Simulation summary

Q: What does r2SCAN meta-GGA give for H substituting for O (4-fold site) in Sr2SnO4 in Cmce (1 in 16)?
A: The lattice parameter a is 5.692 Å, the length of lattice vector b is 12.75 Å, the unit-cell parameter c is 5.822 Å, the ⟨d⟩ from the doped site to its 2 NNs is 2.019 Å and the volume change per atom is 1.462 %.

Q: What does r2SCAN meta-GGA give for an arsenic atom occupying a tellurium lattice site in Ag2CdGeSe2Te2 in #42 (1 out of 8)?
A: The lattice parameter a is 8.409 Å, the length of lattice vector b is 8.771 Å, the unit-cell parameter c is 12.48 Å, the ⟨d⟩ from the doped site to its 4 NNs is 2.520 Å and the volume change per atom is -1.776 %.

Task: estimate the r2SCAN meta-GGA result for AgFeAsO4 in #82.
Answer: lattice parameter a 5.741 Å, unit-cell parameter c 6.087 Å, volumetric mass density 5.011 g/cm³, average nearest-neighbor distance 1.841 Å and Fe–neighbour distance averaged over the 4 closest atoms 1.982 Å

Q: What does r2SCAN meta-GGA give for CdHgZn2Te4 in Pmm2?
A: The lattice parameter a is 4.465 Å, the length of lattice vector b is 8.924 Å and the unit-cell parameter c is 6.385 Å.